Computed values

SevenNet-l3i5 (machine-learned potential) gives Y substituting for Ba in BaZrAs2O8 [C2/m] (1 in 4) a substitution energy of 0.18 eV. r2SCAN+rVV10 gives In substituting for Ga (site 2 of 4) in Ga4AlP3Sb2 [Cm] (1 in 12) a substitution energy of 0.38 eV. MACE-MPA-0 (machine-learned potential) gives Cd substituting for Ga in Ba2PtPdGa6 [R-3m] (1 in 18) a substitution energy of 0.26 eV. PET-OMat-S (machine-learned potential) gives Sr replacing La in AuLaPb [Cmc2_1] (1/8 substitution) a substitution energy of 0.44 eV. rev-vdW-DF2 predicts that Nb substituting for Ti in Ti3Ir2Sn3 [P-62m] (1 in 9) (remark: doubtful: it includes the strain energy of another functional's geometry) has a substitution energy of 0.75 eV. SOGGA gives Si substituting for Ga (site 2 of 2) in Ga3Al5P8 [Amm2] (1 in 6) (remark: doubtful: it includes the strain energy of another functional's geometry) a substitution energy of 1.02 eV. rev-vdW-DF2 gives Bi replacing Pt in 1T-PtSe2 [P-3m1] (1/9 substitution) (remark: doubtful: it relaxed to a cell whose proportions differ from the given one's by over 8%) a substitution energy of 1.28 eV. AM05 predicts that Te replacing Mg in B1 MgSe (1/27 substitution) (remark: doubtful: it includes the strain energy of another functional's geometry) has a substitution energy of 4.58 eV. DFT (r2SCAN) gives Au substituting for Cu (next to 4 Cr and 8 Pt) in CrPt4Cu3 [C2/m] (1 in 12) a substitution energy of 0.70 eV. DFT (r2SCAN) predicts that S replacing P (site 2 of 2) in AsGa6P5 [P31m] (1/15 substitution) (remark: doubtful) has a substitution energy of 0.60 eV. hybrid DFT (HSE06) gives Sr replacing Ba in Au2BaIn [R-3m] (1/8 substitution) (remark: doubtful: it includes the strain energy of another functional's geometry) a substitution energy of 0.11 eV. DFT (r2SCAN) predicts that Fe substituting for Al (2-fold site) in BaNi2Al9 [P6/mmm] (1 in 18) has a substitution energy of 0.63 eV.